First-principles data

HSE06 on r²SCAN geometries run on amorphous indium-zinc oxide (1:2 In:Zn), O atom (bonded to 1 In and 3 Zn; 2.53 Å from the defect) at interstitial H (charge -1; as H on metal; nearest metals Zn at 1.6 Å, Zn at 1.8 Å, Zn at 2.5 Å, In at 2.9 Å and Zn at 3.3 Å) (remark: such values missed their lab check; a learned potential made the glass; usually not the lowest form at this charge) finished: C_Q(¹⁷O) = -1.81 MHz
r²SCAN run on As dangling bond (backed by one As, one Ga and one In) with O in place of the As near the interface of Al₂O₃ on As-terminated In₀.₅Ga₀.₅As(001), site in In₀.₅Ga₀.₅As, distance to interface 2 = 1.3 Å, lower (001) face with As termination, next to Al₂O₃ (remark: one site in one model; shallow levels aren't counted; the defect moves or rebonds away from this site) finished: stable charge state q for EF anywhere in the In₀.₅Ga₀.₅As band gap = -1 e
LAK on r²SCAN geometries run on amorphous indium-gallium oxide (3:1 In:Ga), O atom (bonded to 1 In and 2 Ga; to 2 Ga without the defect; 3.70 Å from the defect) at interstitial H (charge +1; as a hydroxyl; nearest metals Ga at 2.2 Å, In at 2.6 Å, In at 3.0 Å, Ga at 3.1 Å and In at 3.2 Å) (remark: such values missed their lab check; a learned potential made the glass) finished: C_Q(¹⁷O) = 4.24 MHz
r²SCAN on r²SCAN+rVV10 geometries run on adsorbate-free Rh(111), C atom (bonded to N and 3 C) of intact adsorbed tBuNH2, surface coverage 1.01 nm⁻² finished: ground-state Bader charge of C = 0.35 e
r²SCAN run on amorphous indium-gallium oxide (1:2 In:Ga), O atom (bonded to 1 In and 2 Ga; 2.38 Å from the defect) at interstitial H (charge +1; as a hydroxyl; nearest metals Ga at 2.3 Å, Ga at 2.4 Å, In at 2.8 Å, Ga at 3.0 Å and Ga at 3.0 Å) (remark: such values missed their lab check; a learned potential made the glass) finished: C_Q(¹⁷O) = 4.99 MHz, EFG asymmetry parameter η = 0.41
r²SCAN+rVV10//rev-vdW-DF2 run on AlH(CH₃)₂ adsorbate on Al-terminated Al₃Ta(110) bearing 7.2 Br atoms nm⁻², 1.4 nm² surface supercell (remark: the same calculation in rev-vdW-DF2 missed its lab check on clean surfaces; the surface itself rearranges; the layer rearranges into a lower form than its reference; may include a further rebuilding of the surface) finished: ΔE_ads (negative for stable adsorption) = -1.16 eV
LAK on r²SCAN+rVV10 geometries run on HfS₂:Nb (space group P-3m1) with Nb substituting 11.1% of Hf, [Nb_Hf] = 1.7×10²¹ cm⁻³, bulk layered compound, periodic impurities in the neutral charge state, lattice vectors from r2SCAN+rVV10 before doping, SOC off (remark: not checked against measurements; its carriers are neither clearly free nor bound) finished: calculated average energy of the lowest in-gap majority-spin Nb d state, referenced to the valence band maximum = 1.07 eV, calculated bottom of the lowest majority-spin Nb d level in the gap (above the valence band edge) = 0.87 eV, calculated upper edge of the lowest majority-spin Nb d gap state, relative to the VBM = 1.30 eV, occupancy of the lowest-lying majority-spin Nb d gap state = 49 %, share on Nb of the lowest majority-spin Nb d level in the gap = 63 %
r²SCAN run on amorphous indium-zinc oxide (1:1 In:Zn), O atom (bonded to 2 In and 2 Zn; 3.47 Å from the defect) at interstitial H (charge +1; as a hydroxyl; nearest metals Zn at 2.5 Å, Zn at 2.5 Å, Zn at 2.5 Å, In at 2.7 Å and In at 2.8 Å) (remark: not checked against measurements; a learned potential made the glass; includes a lasting rearrangement of the glass; without the cell's charged background, about 0.2 eV higher per unit of positive charge; with the core hole its sign may differ) finished: initial-state ΔBE(O 1s) vs. the O mean in the defect-free film = 0.47 eV, defect-induced initial-state shift in the O 1s binding energy of the same atom = 0.09 eV
harmonic transition-state theory on optB88-vdW//rev-vdW-DF2 run on reaction Al(EtCp)(CH3)2* → Al(CH3)2* + (EtCp)* on Al-terminated RuAl(100) (remark: the same calculation in rev-vdW-DF2 missed its lab check on barriers; an adsorbate's ring lies on the surface, and has nearly left its metal) finished: log10(k1/s⁻¹), forward step, T = 200 °C = 7.9, log10(k1/s⁻¹), forward step, T = 300 °C = 8.7, log10(k1/s⁻¹), forward step, T = 400 °C = 9.2
PBE0-D4//rev-vdW-DF2 run on solid Cu(C5H2F7N2)2 (C5H2F7N2 has SMILES N=C(C(F)=C([NH-])C(F)(F)F)C(F)(F)F), molecular crystal, space group P42/n, 4 formula units per primitive cell (remark: the same calculation in rev-vdW-DF2 missed its lab check on differences between like compounds; melting and decomposition are ignored; this method overstates metal-organics' vapor pressures, on average over tenfold) finished: log10 VP (Pa, 25 °C) = -1.7, log10 VP (Pa, 75 °C) = 0.9, log10 VP (Pa, 125 °C) = 2.8, log10 VP (Pa, 175 °C) = 4.3, subl. temp. (VP = 1 mmHg) = 378 K
r²SCAN run on amorphous In-Ga-Zn-O (In:Ga:Zn = 5:1:6), Zn atom (neighbours O at 1.90, 1.94 and 1.99 Å; H at 1.81 Å; nearest metal Zn at 2.88 Å; 1.74 Å from the defect) at an O vacancy holding one H (charge +1; as H on metal; the missing O was bonded to 2 In and 2 Zn; nearest metals Zn at 1.7 Å, In at 2.0 Å, In at 2.6 Å, Zn at 2.8 Å and Zn at 3.0 Å) (remark: not checked against measurements; a learned potential made the glass; without the cell's charged background, about 0.2 eV higher per unit of positive charge; with the core hole its sign may differ) finished: initial-state ΔBE(Zn 1s) vs. the Zn mean in the defect-free film = 0.60 eV, defect-induced initial-state shift in the Zn 1s binding energy of the same atom = 0.65 eV
HSE06 ΔSCF on r²SCAN geometries run on CdTe (cadmium telluride), cadmium divacancy (VCd–VCd), charge -2, atom: Cd with 3 Te at 2.76 to 2.79 Å, 5.1 Å from the defect (remark: such values missed their lab check, which had only other elements) finished: Cd 3d core-level shift relative to the perfect crystal = 0.20 eV